First-principles data

At the r²SCAN+rVV10 level, a surface Ti atom (bonded to 5 N, and to Si of the adsorbate; 0.1 Å below the adsorbate-free surface's top heavy atom) beside intact adsorbed SiI4 on bare TiN(100) (coverage 0.86 per nm²) (remark: partly dissociated, with a bond stretched by over 18%; at best metastable, as a reacted form is lower) shows a min. Ti-N bond distance of 2.05 Å, a longest Ti–N bond of 2.12 Å and a surface–adsorbate Ti–Si bond length of 2.68 Å. According to r²SCAN+rVV10, a Ti atom (in C6H18N3Ti; bonded to 3 N, and to Ge of the surface) of the adsorbed product of the step Ge-H* + Ti(NMe2)4 → Ge-Ti(NMe2)3* + HNMe2 on Ge(100)-(2×1) with the dangling bond of every dimer atom saturated by one H (at a coverage of 0.78/nm²) (remark: the product may have lower forms) has a min. Ti-N bond distance of 1.87 Å, a longest Ti–N bond of 1.88 Å, an interatomic distance of the Ti-Ge bond (adsorbate to substrate) of 2.68 Å and a vertical offset Δz from the highest non-H atom of the pre-adsorption surface of 2.8 Å.